First-principles data

- (V_N + H) near the interface of polar-oriented GaN with overlying Si3N4, Ga-face (0001) GaN/a-Si3N4 interface 1, 5.1 Å into the Si3N4: HISS (remark: one site in one model; includes a wider rearrangement of the stack; the passivant doesn't stay bonded at the defect; its rebonding leaves an atom further out short of a bond; its depth differs with its charge; not checked against measurements) reaction energy ΔE of passivation by atom exchange with H2 molecules, for a Fermi level in the middle of the GaN band gap (ΔE < 0 if exothermic) -1.56 eV
- V_Si-3H complex near the Si3N4/Si(001) interface, z = 1.2 Å into Si, with z = 0 at interface 1: DFT-r2SCAN (remark: one site in one model; includes a wider rearrangement of the stack; the carrier is trapped on other atoms nearby; not checked against measurements) passivation energy relative to H2 molecules (negative if exothermic) with the Fermi level at Si midgap -1.20 eV
- C_Si–H complex near the interface between SiO2 and the polar faces of 4H-SiC, 6.4 Å deep in 4H-SiC, interface 2, C-face (000-1) 4H-SiC/SiO2: DFT-r2SCAN (remark: one site in one model; the passivant doesn't stay bonded at the defect; not checked against measurements) defect passivation energy (products minus reactants) for a molecular H2 reservoir, with EF midway between the VBM and CBM of 4H-SiC 0.60 eV
- O on N's site with added H near the interface of Al2O3 on GaN(0001), 4.1 Å from the Al2O3/Ga-face GaN(0001) interface (interface 1), on the GaN side: HISS (remark: one site in one model; the passivant doesn't stay bonded at the defect; its depth differs with its charge; not checked against measurements) reaction energy ΔE of passivation by atom exchange with H2 molecules, for a Fermi level in the middle of the GaN band gap (ΔE < 0 if exothermic) 0.38 eV
- complex of one oxygen vacancy and 2 hydrogen atoms near the m-HfO2(001)/a-SiO2 interface, in the amorphous SiO2, 6.2 Å away from interface 1: DFT-HSE06 (remark: one site in one model; includes a wider rearrangement of the stack; the passivant doesn't stay bonded at the defect; an unsure charge correction; not checked against measurements) passivation reaction energy (negative if exothermic) exchanging atoms with H2 molecules (Fermi level at mid-gap of monoclinic HfO2) 0.36 eV
- V_O+H near the SiO2/Si0.75Ge0.25(110) interface, with the Si0.75Ge0.25 strained to Si, in the amorphous SiO2, 0.3 Å away from interface 1: DFT-HSE06 (remark: one site in one model; not checked against measurements) reaction energy ΔE of passivation by atom exchange with H2 molecules, for a Fermi level in the middle of the Si0.75Ge0.25 band gap (ΔE < 0 if exothermic) 0.81 eV
- B on Si's site with added H near the interface of Si4O5N2 on Si(001), 3.5 Å into the Si from interface 1: DFT-r2SCAN (remark: one site in one model; not checked against measurements) passivation energy relative to H2 molecules (negative if exothermic) with the Fermi level at Si midgap 0.24 eV